Within r²SCAN, actinium oxybromide (space group P4/nmm) (temp. 300 K) is found to have a frequency below which heat is carried in 100 nm grains (50%) of 69 cm-1 and a frequency below which heat is carried in 100 nm grains (90%) of 323 cm-1.
S6Sb3Y (space group P21/m) was studied in HSE06 + spin-orbit coupling, where its undoped conductivity over relaxation time (best conducting, 900 K) equals 0.0012 ×10¹⁸ per Ω m s, its undoped conductivity over relaxation time (second, 900 K) equals 0.00062 ×10¹⁸ per Ω m s and its undoped conductivity over relaxation time (third, 900 K) equals 0.00025 ×10¹⁸ per Ω m s.
Within r2SCAN + spin-orbit coupling, free holes in CuGaSeTe (space group R3m) (remark: The undoped crystal's own electrons and holes change the coefficient by 10 μV/K or more up to 10²⁰ per cm³ at 300 K, up to 10²¹ at 600 K and up to 10²¹ at 900 K, and the second set's often at heavier doping and lower temperature too. Those values, of which some even have their sign reversed, hang on the overlap, and on giving electrons and holes the same relaxation time. r2SCAN can close a real gap. HSE06 gives these bands no gap) is found to have a Seebeck coefficient at 300 K (doping 1e+18 per cm³) of -40 μV/K, a Seebeck coefficient at 300 K (doping 1e+19 per cm³) of -40 μV/K, a Seebeck coefficient at 300 K (doping 1e+20 per cm³) of -36 μV/K and a Seebeck coefficient at 300 K (doping 1e+21 per cm³) of 24 μV/K.
Within r2SCAN and r2SCAN+rVV10, In2S3SeZn (space group P1) (remark: signs depend on the cell's orientation) is found to have an electrons' part of the Pockels coefficient (r63) of -2.60 pm/V, an electrons' part of the Pockels coefficient (r52) of -2.60 pm/V, an electrons' part of the Pockels coefficient (r41) of -2.59 pm/V, an electrons' part of the Pockels coefficient (r43) of -0.26 pm/V, an electrons' part of the Pockels coefficient (r22) of -0.15 pm/V and an electrons' part of the Pockels coefficient (r62) of -0.23 pm/V.
N3YZn3 (space group P63/mmc) was studied in r²SCAN, where its strongest Raman line equals 504 cm-1, its strongest Raman line percent of area equals 60, its strongest Raman line efficiency equals 1100 ×10⁻⁹ per cm per sr, its total Raman efficiency equals 1800 ×10⁻⁹ per cm per sr and its mean electronic permittivity equals 7.42.
Cs4Cu3F10 (space group C2) was studied in r2SCAN and HSE06 (remark: signs depend on the cell's orientation), where its piezoelectric strain coefficient (d34) equals -0.9 pC/N and its piezoelectric strain coefficient (d36) equals 4.7 pC/N.
B2BiFO4 (space group P32) was studied in r²SCAN, where its percent change of axes for 1 percent of volume (a) equals 0.40 and its percent change of axes for 1 percent of volume (c) equals 0.19.
niobium dioxide fluoride (space group Ima2) was studied in r²SCAN (remark: signs depend on the cell's orientation), where its electrons' part of the Pockels coefficient (r33) equals -6.01 pm/V, its electrons' part of the Pockels coefficient (r51) equals -1.04 pm/V, its electrons' part of the Pockels coefficient (r23) equals -1.91 pm/V, its electrons' part of the Pockels coefficient (r13) equals -1.16 pm/V and its electrons' part of the Pockels coefficient (r42) equals -1.37 pm/V.
GaMg2Rh4Sn (space group P4/mmm) was studied in PBEsol + spin-orbit coupling, where its plasma energy equals 4.4 eV, its root mean square Fermi speed equals 0.71 ×10⁶ m/s, its states of both spins at Fermi level equals 0.21 per eV per atom, its electron phonon coupling lambda equals 0.06, its transport electron phonon coupling equals 0.08 and its phonon energy below which half of the transport coupling lies equals 17 meV.
BaCa2O8V2 (space group R-3) (temp. 300 K) was studied in r²SCAN, where its lattice thermal conductivity within one 100 nm grain (a) equals 1.7 W/(m K), its lattice thermal conductivity within one 100 nm grain (b) equals 1.7 W/(m K) and its lattice thermal conductivity within one 100 nm grain (c) equals 2.1 W/(m K).
Mg14MnCrO16 (space group Pmmm) was studied in r2SCAN+U (remark: has imaginary modes), where its most imaginary phonon frequency equals -64 cm-1, its highest phonon frequency equals 689 cm-1 and its highest longitudinal phonon frequency at gamma equals 688 cm-1.
ordered MgTe0.75Se0.25 (space group P-4m2) was studied in r2SCAN and r2SCAN+rVV10, where its refractive indices for light polarised (across c) equals 2.197 and its refractive indices for light polarised (along c) equals 2.202.